Computed values

We ran PBEsol on HSE06 geometries on B on Si's site next to Ge on Si's site in 4H-SiC (P63mc) (4H polytype, charge 0, spin 1/2, on the hexagonal site of Si and the hexagonal site of Si, about C1 symmetry, nucleus: Si with 4 C at 1.86 to 1.89 Å, 1.86 Å from the atom with the most spin, the higher in isotropic coupling's size of 2 such) and found that its net spin on the atom (in its Voronoi cell) is 0.009 electrons.